First-principles data

## In$_4$Ga$_2$Se$_3$S$_3$, two-dimensional crystal
PBEsol+D3(BJ) results
remark: doubtful
electron affinity: 4.27 eV